Computed values

LiAlSi3 in P3m1 by DFT (r2SCAN) => magnetic moment per atom 0.00 μB per atom